| Crystal | Symmetry | Method | Remark | Harmonic mean of the directional hole effective masses [mₑ] |
|---|---|---|---|---|
| SrCaNI | R-3m | SCAN+rVV10 | doubtful | 3.410 |